Calculations on a Fe dopant on a Ti site in N4NbTi3 [Pm-3m] (site fraction 1/12) with HSE06 yield a largest spin moment on one atom of 3.572 μB.